Calculated properties

vacuum-separated HfO<sub>2</sub> (001) slab containing 6 cation planes and constructed from the antipolar orthorhombic structure (space group Pbca), bare slab, Al-doped in the central layers, 2 Hf replaced and 1 O removed per 52 Å² cell, indexed to a 10.0 × 5.2 × 5.0 Å cell by one-shot HSE06 on r2SCAN+rVV10 orbitals and geometries (remark: not checked against measurements; the doped film is only metastable; the k-mesh can miss a band edge) -> E<sub>vac</sub> − E<sub>VBM</sub> at the surface with the higher E<sub>vac</sub> 7.85 eV, ionization potential (IP) at the face with the lower vacuum level 7.43 eV, electron affinity of the surface with the higher vacuum level 3.02 eV, electron affinity (EA) on the lower-vacuum-level side 2.60 eV, calculated electronic band gap (counting any surface states) 4.83 eV